DFT results

- LaCu$_5$ (space group P6/mmm, No. 191), on the lattice of LaCo5: DFT (PBEsol) density of states within about 0.2 eV of the Fermi level 0.630 states/eV per atom
- Hf$_2$Li (space group I4/mmm, No. 139): DFT (PBEsol) energy of formation 0.2 eV/atom
- ordered Cd$_{0.25}$Mg$_{0.75}$O (space group Cm, No. 8): PW91 energy of formation -2.3 eV/atom
- CrCo$_3$Ge$_2$O$_8$ (space group Imma, No. 74): r2SCAN meta-GGA calculated gap between filled and empty bands at the mesh's k-points, which can be wider than the band gap (0 if under 0.1 eV) 0.00 eV
- ordered Mg$_2$Sn$_{0.5}$Si$_{0.5}$O$_4$ (space group F-43m, No. 216): MACE-MPA-0 (machine-learned potential) shear modulus (Hill average) 80.67 GPa, Young's modulus (Hill average) 206.8 GPa, elastic constant C11 238.2 GPa, elastic constant C12 117.6 GPa, elastic constant C44 98.02 GPa, Poisson's ratio (Hill average) 0.282
- ordered Si$_{0.625}$Ge$_{0.375}$ (space group P-43m, No. 215), -2% biaxial strain in the (110) plane: GFN1-xTB (tight binding) energy relative to the unstrained cell 8.965 meV/atom, mean in-plane stress, positive in tension -3.152 GPa
- ordered K$_{0.5}$Na$_{0.5}$AlTe$_2$ (space group I422, No. 97), -1.5% uniaxial strain along [001]: DFT (PBEsol) energy relative to the unstrained cell 1.384 meV/atom, uniaxial stress, positive in tension -1.000 GPa
- GeSbSe (space group Pnna, No. 52), -0.75% biaxial strain in the (001) plane: PBE+D3(BJ) longest distance from Se to its first shell of neighbours 2.404 Å, strain normal to the (001) plane 0.862 %
- β-TaNO (space group P2$_1$/c, No. 14), -3.6% uniaxial strain along [001]: r2SCAN meta-GGA (remark: doubtful) hole mass (harmonic mean over directions) 1.266 m_e
- GaY$_3$N$_4$ (space group P-43m, No. 215): DFT (PBE) bulk modulus 116 GPa
- ordered NbW$_{0.5}$Mo$_{0.5}$S$_4$ (space group P-6m2, No. 187), +1% uniaxial strain along [11-20], other dimensions held: r2SCAN+rVV10 (remark: doubtful) density of states within about 0.4 eV of the Fermi level 0.347 states/eV per atom
- rock-salt cadmium telluride (space group Fm-3m, No. 225): r2SCAN meta-GGA energy of formation -0.4 eV/atom; vs experiment: CdTe (zincblende, F-43m): formation enthalpy -100.5 kJ/mol (298.15 K)